DFT results

| Compound | Symmetry | Case | Method | Remark | Result |
|---|---|---|---|---|---|
| Ti3SiC2 | P6_3/mmc, no. 194 | bound O–vacancy pair, with the vacancy on the C site,, oxygen absorbed from gaseous O2 at a site bordered by 6 Ti, counting the cost of creating the vacancy by moving one C to its elemental phase | r2SCAN+rVV10 on rescaled r2SCAN geometries | not checked against measurements | solution energy (without zero-point energy) -3.61 eV; solution energy (with zero-point energy from r2SCAN) -3.58 eV |
| Ni3Si | Pm-3m | Ta on Ni's site, rich limits set by the pure elements or spontaneous vacancies, ignoring other compounds | DFT (r2SCAN) | not checked against measurements | solution energy (Ni-rich, Ta from bulk Ta) 1.05 eV; solution energy (Si-rich, Ta from bulk Ta) 0.47 eV |
| TiAl3 | I4/mmm, no. 139 | Cd_Al center, lowest-energy inequivalent site, rich limits bounded by the elemental phases or spontaneous vacancy formation, competing compounds not considered | PBEsol on r2SCAN geometries | not checked against measurements | solution energy (Ti-rich, Cd from bulk Cd) 0.45 eV; solution energy (Al-rich, Cd from bulk Cd) 0.99 eV |
| HfC | Fm-3m, no. 225 | Li_i center | PBEsol on r2SCAN geometries | not checked against measurements | solution energy (against bulk Li) 3.64 eV |
| Ta4N5 | I4/m, no. 87 | Sb_Ta center, chemical potentials bounded by the elemental phases or spontaneous vacancy formation, competing compounds not considered | RPBE on r2SCAN geometries | not checked against measurements | solution energy (Ta-rich, Sb from bulk Sb) 6.47 eV; solution energy (N-rich, Sb from bulk Sb) 4.70 eV |
| WC | P-6m2 | Cd on C's site, rich limits set by the pure elements or spontaneous vacancies, ignoring other compounds | optB86b-vdW on r2SCAN geometries | not checked against measurements | solution energy (W-rich, Cd from bulk Cd) 10.45 eV; solution energy (C-rich, Cd from bulk Cd) 10.94 eV |
| Pd2Si | P-62m, no. 189 | Ru_Pd center, lowest-energy inequivalent site, rich limits bounded by the elemental phases or spontaneous vacancy formation, competing compounds not considered | optB86b-vdW on r2SCAN geometries | not checked against measurements | solution energy (Pd-rich, Ru from bulk Ru) 0.83 eV; solution energy (Si-rich, Ru from bulk Ru) -0.18 eV |
| Mo2C | Pbcn, no. 60 | Pd_Mo center | optB86b-vdW on r2SCAN geometries | not checked against measurements | solution energy (against bulk Pd and bulk Mo) 1.53 eV |
| interstitial Ge in phosphosilicate glass, one P to every eight Si | - | q = +1, E_F = E_g/2 above the VBM, average of the lowest-energy sites of all cells | DFT (r2SCAN) | not checked against measurements; the glass is a bond-switching model; the glass settled further in some cells | solution energy (against bulk Ge) 2.56 eV; solution energy (against a free Ge atom) -1.32 eV |
| excess Tl atom in non-crystalline Al2O3 | - | q = +3, E_F = E_g/2 above the VBM, average of the lowest-energy sites of all cells | DFT (r2SCAN) | not checked against measurements; a learned potential made the glass | solution energy (against bulk Tl) 5.03 eV; solution energy (against a free Tl atom) 2.95 eV |
| ZrSi2 | Cmcm | Cd on Si's site, the lowest of the inequivalent sites | RPBE on r2SCAN geometries | not checked against measurements | solution energy (against bulk Cd and bulk Si) 0.86 eV |
| IrSi | Pnma, no. 62 | Bi_Si center, chemical potentials bounded by the elemental phases or spontaneous vacancy formation, competing compounds not considered | optB86b-vdW on r2SCAN geometries | not checked against measurements | solution energy (Ir-rich, Bi from bulk Bi) 1.39 eV; solution energy (Si-rich, Bi from bulk Bi) 2.68 eV |
| HfB2 | P6/mmm, no. 191 | Zn_Hf center | DFT (r2SCAN) | not checked against measurements; may not be converged with the cell's size | solution energy (against bulk Zn and bulk Hf) 4.63 eV |
| TaC | Fm-3m, no. 225 | Be_i center | RPBE on r2SCAN geometries | not checked against measurements | solution energy (against bulk Be) 3.49 eV |
| CoSi2 | Fm-3m | Ca on Co's site, rich limits set by the pure elements or spontaneous vacancies, ignoring other compounds | PBEsol on r2SCAN geometries | not checked against measurements | solution energy (Co-rich, Ca from bulk Ca) 5.04 eV; solution energy (Si-rich, Ca from bulk Ca) 3.31 eV |
| Ni2Al3 | P-3m1, no. 164 | Sn_Al center, lowest-energy inequivalent site, rich limits bounded by the elemental phases or spontaneous vacancy formation, competing compounds not considered | PBEsol on r2SCAN geometries | not checked against measurements | solution energy (Ni-rich, Sn from bulk Sn) -0.42 eV; solution energy (Al-rich, Sn from bulk Sn) 0.61 eV |
| Ta4N3 | I4/mmm | interstitial H, most stable site, H next to 6 Ta, H taken from H2 gas | RPBE on rescaled r2SCAN geometries | not checked against measurements | solution energy (without zero-point energy) 0.06 eV; solution energy (with zero-point energy from r2SCAN) 0.06 eV |
| excess Rh atom in non-crystalline Hf2Si2O5N2 | - | q = +3, E_F = E_g/2 above the VBM, average of the lowest-energy sites of all cells | DD-PBE0 on r2SCAN geometries | not checked against measurements; a learned potential made the glass; charge or spin leaves the guest in some cells | solution energy (against a free Rh atom) -1.49 eV |
| NbAl3 | I4/mmm | Ru on Nb's site | optB86b-vdW on r2SCAN geometries | not checked against measurements | solution energy (against bulk Ru and bulk Nb) 0.62 eV |
| Cu | Fm-3m | Rh on Cu's site | RPBE on r2SCAN geometries | not checked against measurements | solution energy (against bulk Rh) 0.00 eV |
| VN | P-6m2, no. 187 | bound F–vacancy pair, with the vacancy on the N site,, F adjacent to 6 V and 8 N, including the cost of creating the N vacancy, relative to gas-phase F2 and pure nitrogen | PBEsol on rescaled r2SCAN geometries | not checked against measurements | solution energy (without zero-point energy) 0.73 eV; solution energy (with zero-point energy from r2SCAN) 0.78 eV |
| Ru2Al3 | I4/mmm, no. 139 | bound P–vacancy pair, with the vacancy on the Ru site,, 4 Ru and 5 Al neighbouring P, after migration of one Al from its own sublattice to that of Ru, energy to create the vacancy included, P supplied by P2 gas, Ru removed to a pure Ru reservoir | PBEsol on rescaled r2SCAN geometries | not checked against measurements | solution energy (without zero-point energy) -0.72 eV; solution energy (with zero-point energy from r2SCAN) -0.69 eV |
| excess Pd atom in non-crystalline HfO2 | - | q = +1, E_F = E_g/2 above the VBM, average of the lowest-energy sites of all cells | r2SCAN+rVV10 on r2SCAN geometries | not checked against measurements; a learned potential made the glass; the glass settled further in some cells | solution energy (against bulk Pd) 1.73 eV; solution energy (against a free Pd atom) -2.71 eV |
| TiSi2 | Cmcm, no. 63 | Rh_Si center, lowest-energy inequivalent site, rich limits bounded by the elemental phases or spontaneous vacancy formation, competing compounds not considered | PBEsol on r2SCAN geometries | not checked against measurements | solution energy (Ti-rich, Rh from bulk Rh) -1.62 eV; solution energy (Si-rich, Rh from bulk Rh) -0.61 eV |